## KNaTiCl6 (P21)
r2SCAN+U+rVV10 results
ΔH$_{f}$: -1.96 eV/atom

## ZrO (C2/m)
DFT (r2SCAN) results
ΔH$_{f}$: -2.70 eV/atom

## Gd$_{2}$Ni$_{2}$O$_{7}$ (Fd$\bar{3}$m)
HSE06, on the structure from r2SCAN results
ion-clamped dielectric constant from the HSE06 hybrid functional: 9.15

## orthorhombic Cs2AlBi2 intermetallic (Pnma, no. 62)
r2SCAN+rVV10 results
rigidity modulus: 8 GPa
Young's modulus (Y): 21 GPa

## AgMgF$_{5}$ (C2/c), anion: F
DFT (r2SCAN) results
ΔE$_{hydrolysis}$ (to HF): -2.67 eV per H₂O

## MnBeB$_{3}$ (P2$_{1}$/m), spin-orbit: if heavy
DFT (r2SCAN) results
minimum over directions of the phonon-limited resistivity ρ at 300 K (r2SCAN, with SOC correction if any): 18.69 μΩ cm
resistivity anisotropy ρ$_{max}$/ρ$_{min}$ (r2SCAN, with any spin-orbit correction): 6.74
Ziman resistivity ρ$_{e}$-ph at T = 77 K (r²SCAN plus SOC correction, if any): 2.21 μΩ cm
phonon-limited temperature coefficient of resistivity α (300 K): 0.523 % per K
τ$_{Drude}$ (300 K, r2SCAN, SOC-corrected where applicable): 27.9 fs
plasma frequency (r2SCAN, with any SOC correction): 2.05 eV

## V$_{3}$Zn$_{2}$N (P4$_{1}$32), start: r²SCAN
G₀W₀@r2SCAN results
G0W0 electron lifetime at 2 eV: 4.3 fs
single-shot GW inelastic MFP of excited electrons at 2 eV: 0.6 nm
inelastic lifetime τ of 2 eV holes in the G0W0 approximation: 5.6 fs
inelastic mean free path (IMFP) of 2 eV holes from G₀W₀: 0.9 nm
single-shot GW inelastic MFP of excited electrons at 5 eV: 0.3 nm

## HfZr5N8 (Cm), (001) surface
DFT (r2SCAN) results
remark: may be polar
surface energy: 1.72 J/m²

## CdZnSiTe$_{2}$Se$_{2}$ (C2)
DFT (r2SCAN) results
calculated band-gap energy: 1.41 eV

## ZnMnS$_{2}$(001) slab (P$\bar{4}$m2)
DFT (r2SCAN) results
surface energy: 0.73 J/m²

## Sr2ZrTi(BO3)4 (P-1)
a fit to the RPA's screening (on r2SCAN's bands) results
inverse screening length: 1.40 Å⁻¹

## majindeite (Mg$_{2}$Mo$_{3}$O$_{8}$)
DFT (r2SCAN) results
bulk modulus K: 180 GPa

## LiPdCrO4 (Imma), gap: own, wavelength: 589, thickness: 200
r2SCAN+U with independent particles and r2SCAN+U's gap, at long wavelengths results
index of refraction n(λ → ∞) at the independent-particle level: 2.69
long-wavelength birefringence in the independent-particle approximation: 0.203

## Mg$_{7}$SiN$_{6}$ (Ibam)
ensemble Monte Carlo (on r2SCAN's valleys corrected by HSE06) results
electron drift velocity reduction from E$_{peak}$ to 2E_peak (T = 600 K): 29 %
electron peak velocity v$_{peak}$ at 600 K: 2.06 10⁷ cm/s
field strength at which the electron drift velocity rises to 90% of its maximum (T = 600 K): 300 kV/cm
μ$_{e}$ along the field (Monte Carlo, 600 K): 98 cm²/(V s)
field of maximum electron drift velocity E$_{peak}$ (T = 600 K): 420 kV/cm
mean electron energy ⟨E⟩ (F = 100 kV/cm, T = 600 K): 0.097 eV

## CaAs2O6 (P-31m)
r2SCAN+rVV10 results
calculated band-gap energy: 4.52 eV

## Ba$_{3}$Pt$_{4}$Al$_{2}$ (P$\bar{6}$2m)
vdW-DF3-opt2 results
ΔH$_{f}$: -0.80 eV/atom